Simulation summary

When Si4N5 [C2/m, no. 12] is calculated with DFT-PBEsol, the total magnetic moment per atom is 0.0 μ_B/atom. We ran r²SCAN+rVV10 on Li2HoYTe4 [P2/m, no. 10] (remark: 4f moments left out) and found that its total magnetic moment per atom is 0.0 μ_B/atom. We ran r²SCANh on Ga21Si2As21 [P1, no. 1] and found that its total magnetic moment per atom is 0.0 μ_B/atom. We ran DFT (r2SCAN) on BaSi2O5 [Cmce, no. 64] and found that its total magnetic moment per atom is 0.0 μ_B/atom. We ran r²SCAN+rVV10 on Ga2GeTe4 [R-3m, no. 166] and found that its total magnetic moment per atom is 0.0 μ_B/atom. We ran r²SCAN+rVV10 on Cs4PtSn9 [P2/c, no. 13] and found that its total magnetic moment per atom is 0.0 μ_B/atom. We ran DFT (r2SCAN) on NaInS2 [R-3m, no. 166] and found that its total magnetic moment per atom is 0.0 μ_B/atom. When NaGaTe2 [P3m1, no. 156] is calculated with r²SCAN+rVV10, the total magnetic moment per atom is 0.0 μ_B/atom. We ran DFT (r2SCAN) on MnIr3 [P63/mmc, no. 194] and found that its total magnetic moment per atom is 0.0 μ_B/atom. When Pd15Se2 [P-4m2, no. 115] is calculated with DFT (r2SCAN) (remark: the magnetic order is undecided), the total magnetic moment per atom is 0.2 μ_B/atom. When Sr3ZnTe4 [P-421c, no. 114] is calculated with hybrid DFT (HSE06), the total magnetic moment per atom is 0.0 μ_B/atom. We ran r²SCAN+rVV10 on CdBe3Se4 [Pmn21, no. 31] and found that its total magnetic moment per atom is 0.0 μ_B/atom.